Within SCAN+rVV10, TiSnPtSe6 in No. 156 is found to have a volume of 23 Å³ per atom.

Within AM05, Hf6Nb2MoIn3 in Cmmm (remark: doubtful: it includes the strain energy of another functional's geometry) is found to have a formation energy per atom of -0.2 eV atom⁻¹.

Within r2SCAN, Hg2ZnCd3Se6 in No. 1 is found to have a volume of 28 Å³ per atom.

Within HSE06+D3(BJ), TlAlSSe in No. 6 is found to have a computed energy gap of 0.8 eV.